| Formula | Space group | Case | Theory | Remark | Result |
|---|---|---|---|---|---|
| AgNb$_2$B$_6$ | P6/mmm | constrained to the MgNb$_2$B$_6$ lattice | PBEsol+DMFT | - | maximum PM-phase persistent d-shell moment 0.051 μB; largest instantaneous d-shell magnetic moment 1.675 μB; quasiparticle mass enhancement 1.052 |
| Ti$_2$Cd | C2/m | - | PBEsol+DMFT | - | maximum PM-phase persistent d-shell moment 0.136 μB; largest instantaneous d-shell magnetic moment 1.698 μB; quasiparticle mass enhancement 1.193 |
| L12 trinickel silicide | - | -1% [110] uniaxial strain | PBEsol+DMFT | - | maximum PM-phase persistent d-shell moment 0.076 μB; largest instantaneous d-shell magnetic moment 1.002 μB; quasiparticle mass enhancement 1.474 |
| VRu$_3$ | P6$_3$/mmc | - | PBEsol+DMFT | - | maximum PM-phase persistent d-shell moment 0.268 μB; largest instantaneous d-shell magnetic moment 1.858 μB; quasiparticle mass enhancement 1.227 |
| TiGaSi | Cmcm | - | PBEsol+DMFT | - | maximum PM-phase persistent d-shell moment 0.119 μB; largest instantaneous d-shell magnetic moment 1.637 μB; quasiparticle mass enhancement 1.127 |
| marcasite-type RuSb2 | Pnnm | - | PBEsol+DMFT | - | maximum PM-phase persistent d-shell moment 0.000 μB; largest instantaneous d-shell magnetic moment 1.409 μB |
| NiSi | C2/m | - | PBEsol+DMFT | - | maximum PM-phase persistent d-shell moment 0.024 μB; largest instantaneous d-shell magnetic moment 0.965 μB; quasiparticle mass enhancement 1.122 |
| SnV$_3$CGe$_3$ | P3m1 | constrained to the SnSi$_3$CGe$_3$ lattice | PBEsol+DMFT | - | maximum PM-phase persistent d-shell moment 1.377 μB; largest instantaneous d-shell magnetic moment 2.318 μB; quasiparticle mass enhancement 2.063 |
| Sc3TiBi2P2 | P3m1 | - | PBEsol+DMFT | - | maximum PM-phase persistent d-shell moment 0.249 μB; largest instantaneous d-shell magnetic moment 1.635 μB; quasiparticle mass enhancement 1.083 |
| MnIr | Pmma | - | PBEsol+DMFT | not the ground state | maximum PM-phase persistent d-shell moment 0.534 μB; largest instantaneous d-shell magnetic moment 2.156 μB; quasiparticle mass enhancement 1.502 |
| V$_2$MoZn | Immm | - | PBEsol+DMFT | - | maximum PM-phase persistent d-shell moment 0.297 μB; largest instantaneous d-shell magnetic moment 1.946 μB; quasiparticle mass enhancement 1.342 |
| Ba$_2$Ni$_2$In | R$\bar{3}$m | - | PBEsol+DMFT | - | maximum PM-phase persistent d-shell moment 0.059 μB; largest instantaneous d-shell magnetic moment 0.920 μB; quasiparticle mass enhancement 1.143 |